- Hf3Co2Ge4 (C2/m, No. 12): PET-OMat-S (machine-learned potential) formation energy from the elements -0.54 eV/atom
- HgAgRbSe2 (C2/m, No. 12): DFT-PBEsol formation energy from the elements -0.49 eV/atom